{"formula": "CaY2Cu15", "sg": "P6/mmm", "xc": "r²SCAN", "heat of formation [eV per atom]": -0.17}
{"formula": "NaTaWSi4O14", "sg": "Pc", "xc": "at 0 K, r2SCAN", "largest component of the clamped Pockels tensor [pm/V]": 16.79, "maximum clamped electro-optic figure of merit n³r [pm/V]": 91.6, "largest clamped electro-optic figure of merit n³r/ε with ε along the field [pm/V]": 9.99}